DFT results

Crystal  Symmetry  System  Theory  Remark  Result
zinc-blende ZnSe  F-43m, no. 216  +1% strain applied along the [110] axis  r²SCAN  -  energy relative to the unstrained cell 0.521 meV/atom; uniaxial stress, positive in tension 0.807 GPa
Ga2 In2 Lu1 N5  Imm2, no. 44  -  GGA-PBEsol  doubtful: two programs disagree under PBEsol  mean electronic relative permittivity 7.600; long-wavelength refractive index (mean over directions) 2.757